Calculated properties

Formula	Space group	System	Functional	Remark	Result	measured
K4OBr2	I4/mmm	(100) surface, 12.8 Å film	hybrid DFT (HSE06)	-	theoretical minimum direct band gap 2.011 eV	-
NbW2Mo3	Cmmm	-	DFT (PBEsol)	-	density of states N(E) averaged over approximately EF ± 0.2 eV 0.480 states/eV per atom	-
Nb2Mo2O11	R-3m	-	r2SCAN+D3(BJ)	-	cell volume per atom 15.4 Å^3/atom	-
Ag2Te2Se	C2/m	-	DFT (r2SCAN)	-	formation energy -0.01 eV/atom	-
Pb2SnSe3	Cmmm	(100) surface, 9.1 Å film	r2SCAN+rVV10	-	electron affinity 3.70 eV	-
CdBeSSe	#156	neutral beryllium on the cadmium site (BeCd), 36-atom cell	hybrid DFT (HSE06)	-	theoretical largest spacing between adjacent energy levels near the Fermi level 2.181 eV; theoretical ε(lowest unoccupied) − ε(highest occupied) 2.181 eV	-
silver gallium telluride	#122	-	HSE12s	-	theoretical largest spacing between adjacent energy levels near the Fermi level 1.289 eV; theoretical ε(lowest unoccupied) − ε(highest occupied) 1.289 eV	band gap = 1.32 eV (chalcopyrite, direct)
Zr₂CuNaF₁₁	#2	neutral fluorine vacancy (VF) (site 5 of 6), 30-atom cell	DFT (r2SCAN)	-	mean outward displacement of first-shell atoms from the defect site 0.187 angstrom; maximum host-atom displacement 0.506 angstrom	-
La4AsTe3	R-3m	(10-10) surface, 6.4 Å film	DFT (r2SCAN)	-	surface energy γ 0.96 J/m^2	-
CuSrO₂	#63	-	MACE-MPA-0 (machine-learned potential)	-	cell volume per atom 14.7 Å^3/atom	-
Ba3MgO	Pm-3m	-	HISS	-	density of states N(E) averaged over approximately EF ± 0.4 eV 0.744 states/eV per atom	-
ScCoNiGe2	I-4m2	(100) surface, 7.6 Å film	DFT (PBEsol)	-	surface energy γ 1.76 J/m^2	-
BiSb₂GaSe₆	-	freestanding sheet	HISS	doubtful	IP 6.00 eV	-
NiCo₃P₄	#6	iron at the cobalt position (FeCo) (site 1 of 3), 1 in 12	optB88-vdW	-	density of states N(E) averaged over approximately EF ± 0.4 eV 0.536 states/eV per atom	-
HgPdLa	#189	(101̄0) face, 6.7 Å film	DFT (r2SCAN)	doubtful	density of states N(E) averaged over approximately EF ± 0.2 eV 0.698 states/eV per atom	-
ZnCd₂MgTe₄	#8	-	DFT (PBEsol)	-	theoretical density 5.288 g cm⁻³; mean NN distance 2.715 angstrom; lattice constant a 16.71 angstrom; cell parameter along the b axis 4.494 angstrom; unit-cell edge length c 7.792 angstrom; angle between the a and c axes of the conventional cell 117.7 deg	-
magnesium cyanamide	#122	(110) face, 6.3 Å film	hybrid DFT (HSE06)	-	IP 7.31 eV	-
FeLaSi₃	#107	neutral iron self-interstitial (Feᵢ), 25-atom cell	SCAN	doubtful: the average over energy may be far from the value at the Fermi level itself, and can even change the other way	density of states N(E) averaged over approximately EF ± 0.4 eV 0.459 states/eV per atom	-
Y4P3Se	I4/mmm	Bi substituting for Y (next to 5 P and 1 Se), 1 in 16	DFT (r2SCAN)	-	density of states N(E) averaged over approximately EF ± 0.4 eV 0.212 states/eV per atom	-
NiPd₂Pt₂Fe₄	-	(100)-cut slab, about 11 Å thick (on the ordered crystal's own axes), with Ag for the outermost Pd	rMS-RPBEl	-	E_vac − EF 4.14 eV	-
TaNb2W4Mo	Pmmm	neutral Mo-on-Ta antisite, 32-atom cell, from the pure elements	DFT (PBEsol)	-	E_form -0.01 eV	-
Al₅W₂Ti	#123	neutral aluminum on the tungsten site (AlW) (next to 12 Al), 32-atom cell	HISS	-	density of states N(E) averaged over approximately EF ± 0.4 eV 0.311 states/eV per atom	-
PtRh	-	(101̄1)-cut slab, about 9 Å thick ({533} on the underlying cubic axes)	DFT (r2SCAN)	-	density of states N(E) averaged over approximately EF ± 0.2 eV 1.682 states/eV per atom	-
VTi₂ZrN₄	#166	carbon at the nitrogen position (C_N) (next to 3 Ti and 3 Zr), 1 in 16	r2SCAN+D3(BJ)-ATM	-	density of states N(E) averaged over approximately EF ± 0.4 eV 0.425 states/eV per atom	-